Computed values

α-cristobalite SiO2(101) slab terminated by 2.4 Me3SiO and 2.4 OH groups per nm² of surface, surface C atom (bonded to 3 H, and to S of the adsorbate; 1.8 Å below the adsorbate-free surface's top heavy atom) beside reacted SOCl2 (turned into CH3Cl2OS (with CH3 from the slab, on Si)), θ = 0.61 nm⁻²; HSE06 ΔSCF on r2SCAN+rVV10 geometries (remark: its lab check passed, but had no case like this; one of several forms of this termination; other products may be lower); core-level C 1s binding energy (from the vacuum level of the adsorbate-free surface, calibrated to one measured line) 290.25 eV
H:Si0.5Ge0.5(100)-(2×1) with both atoms of every dimer singly H-terminated, C atom (in C5H5Mg; bonded to H, 2 C and Mg; one of 5 alike) of the adsorbed product of the step Si-H* + MgCp2 → Si-Mg(C5H5)* + CpH, θ = 0.82 nm⁻²; PBEsol ΔSCF on r2SCAN+rVV10 geometries (remark: its lab check passed, but had no case like this; one random arrangement of the alloy; the product may have lower forms); core-level C 1s binding energy (from the vacuum level of the adsorbate-free surface, calibrated to one measured line) 289.48 eV
hydroxylated α-Al2O3 (0001) facet with bridge-bonded OH at a surface concentration of 15.3/nm², C atom (in C4H13AlN; bonded to 2 H, N and C) of the adsorbed product of the step O-H* + AlH3(NEtMe2) → O-AlH2(NEtMe2)* + H2, θ = 0.73 nm⁻²; HSE06 ΔSCF on r2SCAN+rVV10 geometries (remark: its lab check passed, but had no case like this; the product may have lower forms); core-level C 1s binding energy (from the vacuum level of the adsorbate-free surface, calibrated to one measured line) 290.27 eV
Ru(0001) with one fcc-bound H atom per top-layer Ru atom, C atom (in C8H23N2Si; bonded to 3 H and C; 3.9 Å above the adsorbate-free surface's top heavy atom; one of 2 alike) of reacted SiH2(NEt2)2 (turned into C8H23N2Si (with H from the slab, on Ru)), θ = 0.63 nm⁻²; PBEsol ΔSCF on r2SCAN+rVV10 geometries (remark: its lab check passed, but had no case like this; other products may be lower; the hole is probably overscreened in this small cell); core-level C 1s binding energy (from the Fermi level, calibrated to one measured line) 284.87 eV
hydroxylated rutile SnO2(110) with terminal OH groups at 4.7 per nm² and bridging OH groups at 4.7 per nm², C atom (in C2H3O2; bonded to 2 O and C) of the adsorbed product of the step OH* + AcOH → OAc* + H2O, θ = 0.78 nm⁻²; PBEsol ΔSCF on r2SCAN+rVV10 geometries (remark: its lab check passed, but had no case like this; the product may have lower forms); core-level C 1s binding energy (from the vacuum level of the adsorbate-free surface, calibrated to one measured line) 293.72 eV
bare (11-20) face of 4H-SiC, C atom (bonded to 3 H and Si; one of 3 alike) of intact adsorbed SiMe3(NMe2), θ = 0.93 nm⁻²; PBEsol ΔSCF on r2SCAN+rVV10 geometries (remark: its lab check passed, but had no case like this; at best metastable, as a reacted form is lower); core-level C 1s binding energy (from the vacuum level of the adsorbate-free surface, calibrated to one measured line) 289.93 eV; core-level C 1s binding-energy shift (relative to the substrate's own line) 1.83 eV
bare monoclinic ZrO2(-111), C atom (bonded to O and Co) of intact adsorbed CoCp(CO)2, coverage 0.75 per nm²; HSE06 ΔSCF on r2SCAN+rVV10 geometries (remark: its lab check passed, but had no case like this; less sure, as electrons probably drifted into a level that the hole pulls down); core-level C 1s binding energy (from the vacuum level of the adsorbate-free surface, calibrated to one measured line) 291.76 eV
ZnO(0001) (wurtzite, hydroxylated, 5.6 bridging OH/nm²), C atom (bonded to 2 H and C, and to O of the surface) of intact adsorbed C2H4, θ = 0.92 nm⁻²; HSE06 ΔSCF on r2SCAN+rVV10 geometries (remark: the slab has an unscreened polarization field; the slab's own field lowers the top's lines by roughly 0.2 eV against the substrate's; a bond of the surface opens); core-level C 1s binding energy (from the vacuum level of the adsorbate-free surface, calibrated to one measured line) 289.43 eV
bare β-Si3N4(0001), C atom (bonded to 3 H and C; one of 9 alike) of intact adsorbed Ta(NtBu)(NEt2)3, coverage 0.67 per nm²; PBEsol ΔSCF on r2SCAN+rVV10 geometries (remark: its lab check passed, but had no case like this; the surface is metastable, as it has a lower form); core-level C 1s binding energy (from the vacuum level of the adsorbate-free surface, calibrated to one measured line) 290.63 eV
bare AlN(10-10), C atom (in C4F3; bonded to F and 2 C) of reacted hexafluorobutadiene (split into 3 × F (on Al) and C4F3 (on Al and N)), coverage 1.08 per nm²; r2SCAN ΔSCF on r2SCAN+rVV10 geometries (remark: its lab check passed, but had no case like this; other products may be lower); core-level C 1s binding energy (from the vacuum level of the adsorbate-free surface, calibrated to one measured line) 291.21 eV
(110) surface of molybdenum with a 2×1 superstructure of oxygen in threefold hollows at half-monolayer coverage, C atom (in C2H6In; bonded to 3 H and In; one of 2 alike) of the adsorbed product of the step InMe3 → InMe2* + Me*, θ = 0.89 nm⁻²; r2SCAN ΔSCF on r2SCAN+rVV10 geometries (remark: its lab check passed, but had no case like this; the product may have lower forms); core-level C 1s binding energy (from the Fermi level, calibrated to one measured line) 284.10 eV
HfO2(-111) (monoclinic, hydroxylated, 2.3 terminal OH nm⁻² + 2.3 bridging OH nm⁻²), C atom (in C8H18HfO2; bonded to 3 H and C; one of 6 alike) of the adsorbed product of the step O-H* + O-Hf(OtBu)3* → (O)2Hf(OtBu)2* + tBuOH (earlier: Hf(OtBu)4 binds at O-H and loses OtBu as tBuOH), θ = 0.76 nm⁻²; r2SCAN ΔSCF on r2SCAN+rVV10 geometries (remark: its lab check passed, but had no case like this; the product may have lower forms); core-level C 1s binding energy (from the vacuum level of the adsorbate-free surface, calibrated to one measured line) 289.65 eV
clean Si(100)-p(2×2) with buckled dimers, C atom (bonded to 2 H, N and C; C-N 1.49 Å, C-C 1.52 Å; one of 2 alike) of intact adsorbed Zr(NEtMe)4, θ = 0.42 nm⁻²; r2SCAN ΔSCF on r2SCAN+rVV10 geometries (remark: its lab check passed, but had no case like this; partly dissociated, with a bond stretched by over 18%); core-level C 1s binding energy (from the vacuum level of the adsorbate-free surface, calibrated to one measured line) 290.89 eV
clean cubic TaN(100) in a distorted geometry, C atom (bonded to H and 2 C; one of 2 alike) of intact adsorbed CoCp2, θ = 0.65 nm⁻²; RPBE ΔSCF on r2SCAN+rVV10 geometries (remark: its lab check passed, but had no case like this; the thin slab distorts; the surface is metastable, as it has a lower form; partly dissociated, with a bond stretched by over 18%; the slab is probably too thin, so it may be 0.4 eV off); core-level C 1s binding energy (from the Fermi level, calibrated to one measured line) 284.45 eV
bare anatase TiO2(101), C atom (bonded to 3 F and C) of intact adsorbed CF3COOH, coverage 0.86 per nm²; r2SCAN ΔSCF on r2SCAN+rVV10 geometries (remark: its lab check passed, but had no case like this); core-level C 1s binding energy (from the vacuum level of the adsorbate-free surface, calibrated to one measured line) 298.06 eV
bare Ta(110), C atom (bonded to 3 H and C; one of 2 alike) of intact adsorbed iPrOH, coverage 0.81 per nm²; RPBE ΔSCF on r2SCAN+rVV10 geometries (remark: at best metastable, as a reacted form is lower); core-level C 1s binding energy (from the Fermi level, calibrated to one measured line) 285.42 eV